ωB97M-V//PBE0-D3(BJ) predicts that the gas-phase reaction CH3N(CH3)CH2CHNCH3 → HN(CH3)2 + CH2CHNCH2 (remark: this method missed its lab check on main-group barriers) has an activation enthalpy at 298 K (one step) of 311.2 kJ/mol.
ωB97M-V without VV10//ωB97X-D3(BJ) gives gaseous Ga(SiMe3)Cl2 (name: dichloro(trimethylsilyl)gallium) a dipole moment of 4.64 D.